Computed values

orthorhombic Sr2Ag2TeSBr2 [#74] was studied in PET-OMAD-S (machine-learned potential) (remark: doubtful: the cell and its end members may not have kept one structure), where its energy relative to the composition-weighted average of SrAgTeBr and SrAgSBr in their P4/nmm forms equals 0.386 meV atom⁻¹.
The (10-10) surface of MgCuSb [P63mc] (11.2 Å film) was studied in MS0, where its theoretical band-gap energy equals 0.00 eV.